formula & case & functional & remark & result \\
\hline
low-cristobalite SiO₂(101) (single-silanol coverage: 4.9 nm⁻²) & band of the antisymmetric Si-O stretch of O bonded to two Si (one mode per cell) at the reacting site after the step Si-O-H* + HfCl4 → Si-O-HfCl3* + HCl (earlier: SiCl4 binds at O-H and loses Cl as HCl, then H2O replaces the grafted group's Cl with OH, releasing HCl (three times)), 1.6 nm² cell & DFT-PBEsol & such values missed their lab check in r2SCAN+rVV10; the product may have lower forms & ν̃_harm 1168 1/cm \\
rutile tin(IV) oxide & pair made of zinc on the tin site and interstitial hydrogen, in its lowest form at each charge & DFT-HSE06 & not checked against measurements & min eig(Pij), elastic dipole tensor, q = -1, EF − E_VBM = 0 (positive for expansion) 1.1 eV; intermediate principal component of the defect elastic dipole in charge state -1, Fermi energy at the valence-band maximum, positive for a defect that expands the host 4.3 eV; largest elastic dipole eigenvalue at charge -1, Fermi energy at the valence-band maximum (positive if the lattice expands) 6.5 eV \\
a-Ga₂O₃ & O atom (bonded to 3 Ga; 2.72 Å from the defect) at an O vacancy (charge 0; the missing O was bonded to 3 Ga; nearest metals Ga at 1.4 Å, Ga at 1.8 Å, Ga at 2.2 Å, Ga at 2.8 Å and Ga at 3.0 Å) & LAK on r2SCAN geometries & such values missed their lab check; a learned potential made the glass & nuclear quadrupole coupling constant C_Q of ¹⁷O 4.70 MHz \\
additional N atom in a-Ti₃₅Si₂₂N₄₃ & in one cell, at the most stable site, with nearby atoms Si 1.75, Si 1.76, Si 1.77, Ti 2.26 Å away, without zero-point energy & RPBE on rescaled r2SCAN geometries & not checked against measurements; a most stable site has a host atom moved to another place, and a lower one may have been missed; a learned potential made the glass & solution energy per atom at the most stable site relative to N₂ gas -1.32 eV \\